With PBEsol, we obtain for a two-dimensional crystal of ZnHgBr4 (ε_biax = +2.4% in plane) an electron affinity χ of 4.76 eV.
With PBE0@PBE, we obtain for a two-dimensional crystal of SnGeHf2O6 (ε_biax = +1% in plane) (remark: doubtful) an electron affinity χ of 1.87 eV.
With PBEsol, we obtain for a sheet of WS2 (+1% biaxial strain in its plane) an electron affinity χ of 3.82 eV.
Calculations on a sheet of In4AlGaTe6 with PBEsol (remark: doubtful) yield an electron affinity χ of 3.86 eV.
Calculations on a sheet of WPI (on the lattice of WPBr) with r²SCAN (remark: doubtful) yield an electron affinity χ of 5.80 eV.
With PBEsol, we obtain for a two-dimensional crystal of ZrSSe an electron affinity χ of 5.68 eV.
Calculations on a two-dimensional crystal of ZrSn2PtSe8 with r²SCAN yield an electron affinity χ of 5.46 eV.
With PBE+D3(BJ), we obtain for a sheet of PbI2 an electron affinity χ of 3.78 eV.
With PBE+D3(BJ), we obtain for a sheet of Sb2SeTe2 (+3% uniaxial strain along a shortest lattice vector) an electron affinity χ of 4.62 eV.
With vdW-DF, we obtain for a two-dimensional crystal of MnCdCl4 (at the lattice parameters of MgCdCl4) an electron affinity χ of 4.48 eV.
Calculations on a sheet of WSe2 (+2% biaxial strain in its plane) with PBE yield an electron affinity χ of 3.87 eV.
With HSE06@PBE, we obtain for a two-dimensional crystal of Bi2InSbSe6 (remark: doubtful) an electron affinity χ of 4.51 eV.
With rSCAN, we obtain for a sheet of MoSe2 (-1.2% uniaxial strain in its plane, at right angles to a shortest lattice vector) an electron affinity χ of 4.02 eV.
With PBE+D3, we obtain for a two-dimensional crystal of Bi3AsSeSTe4 (at the lattice parameters of Bi3SbSeSTe4) (remark: doubtful) an electron affinity χ of 4.64 eV.
With HSE06, we obtain for a two-dimensional crystal of yttrium chloride (YCl3) an electron affinity χ of 2.90 eV.
Calculations on a sheet of LiBiCl4 with PBE yield an electron affinity χ of 4.66 eV.
Calculations on a sheet of InSe (+3% biaxial strain in its plane) with PBEsol yield an electron affinity χ of 3.83 eV.
Calculations on a two-dimensional crystal of GeSnSe4 with PBE yield an electron affinity χ of 5.56 eV.
Calculations on a sheet of SnS2 (+0.75% biaxial strain in its plane) with HSE06@PBE yield an electron affinity χ of 5.07 eV.
Calculations on a sheet of TiS2 with HSEsol yield an electron affinity χ of 5.53 eV.
With LDA, we obtain for a two-dimensional crystal of nickel fluoride (NiF2) an electron affinity χ of 6.14 eV.
Calculations on a two-dimensional crystal of MnSb2F12 with PBEsol yield an electron affinity χ of 6.17 eV.
Calculations on a two-dimensional crystal of WMoO6 (ε_biax = +1% in plane) with rVV10 (remark: doubtful) yield an electron affinity χ of 7.47 eV.
Calculations on a two-dimensional crystal of Bi2Se2Te with r²SCAN yield an electron affinity χ of 4.81 eV.